Task: estimate the GW (G₀W₀@r2SCAN) result for tetragonal Al₄NP₂As [P4̄m2] (at the lattice parameters of Ga₄NP₂As).
Answer: computed smallest direct gap 1.826 eV

Q: What does DFT (r2SCAN) give for monoclinic Cs₂K₂Cd₂Te₃Se [C2]?
A: The mean electron mass is 0.20 m_e.

Task: estimate the SevenNet-0 (machine-learned potential) result for tetragonal Ag₂LiAsSe₄ [I4̄] (remark: without LO-TO splitting).
Answer: top optical phonon 262 cm-1

Q: What does DFT-PBEsol give for trigonal CsGaAsH [P3m1] (remark: without LO-TO splitting)?
A: The top optical phonon is 1617 cm-1.

Q: What does DFT-PBEsol give for GaAl3AsSb3 [P3m1] (+1.2% uniaxial strain along [0001])?
A: The lowest optical phonon at the zone centre (negative if imaginary) is 40.66 cm⁻¹.

Q: What does PBEsol+SOC give for tetragonal ScAl₂Si [I4̄m2]?
A: The density of states within about 0.2 eV of the Fermi level is 0.343 states/eV per atom and the mean Fermi velocity is 6.308 10⁵ m/s.

Task: estimate the HSE12 result for Sc3S2 [R-3m] (remark: without LO-TO splitting).
Answer: top optical phonon 342 cm-1

Q: What does r2SCAN+D3(BJ) give for trigonal CdZn₅S₄Se₂ [P3m1]?
A: The hole mass (harmonic mean over directions) is 0.410 m_e.

Q: What does rMGGAC give for monoclinic Pt₃Se₄Te₂ [C2/m]?
A: The computed band gap is 0.00 eV.

Q: What does r2SCAN+D3(BJ) give for monoclinic AuNO₂F₆ [P2/m] (at 2 gigapascals) (remark: doubtful)?
A: The lattice constant a is 4.613 Å, the lattice constant c is 4.760 Å, the mean distance to the nearest neighbour is 1.667 Å and the change in volume is -7.480 %.

Q: What does DD-r2SCANH give for tetragonal NaCuC₂ [P4/mmm] (uniaxial [100] strain of -0.5%)?
A: The computed band gap is 2.55 eV.

Q: What does hybrid DFT (HSE06) give for tetragonal Rh₄NiPtAl₆ [I4/mmm]?
A: The density of states within about 0.4 eV of the Fermi level is 0.305 states/eV per atom.